When Pr2Mn4Co13 in R3m (no spin) is calculated with r2SCAN meta-GGA, the formation energy is 0.4 eV per atom.